Calculated properties

Compound & Space group & Case & Functional & Remark & Result \\
\hline
gaseous BMe2(OiPr) & - & name: isopropoxydimethylborane & binary-encounter-Bethe (BEB) theory on Hartree-Fock orbitals with an ωB97M-V threshold & this method missed its lab check & peak total electron-impact ionization cross section 16.7 Å² \\
germanium & - & vacancy–arsenic complex (V$_\text{Ge}$–As$_\text{Ge}$), at the measured lattice, charge -2, spin 1/2, about Cs symmetry, nucleus: Ge with 4 Ge at 2.45 to 2.46 Å, 4.28 Å from the atom with the most spin, mean of 2 alike & DD-PBE0 on HSE06 geometries & probably depends on the cell's size; sensitive to the k-mesh & net spin on the atom (in its Voronoi cell) 0.019 electrons \\
gaseous Ta(CH3CH(CH3)O)I4 & - & - & ωB97X-D3(BJ) & - & dipole moment 4.64 D \\
silicon(IV) oxide & P4$_2$/mnm & rutile-type, tension parallel to [001] (other stress components fully relaxed) & r²SCAN & - & transverse strain (perpendicular to the load and to [100], at 1% tensile strain) -0.3 %; transverse strain (perpendicular to the load and to [100], at 2.5% tensile strain) -0.7 %; transverse strain (perpendicular to the load and to [100], at 5% tensile strain) -1.4 %; transverse strain (perpendicular to the load and to [100], at 7.5% tensile strain) -2.0 %; transverse strain (perpendicular to the load and to [100], at 10% tensile strain) -2.6 %; transverse strain (perpendicular to the load and to [100], at 12.5% tensile strain) -3.1 % \\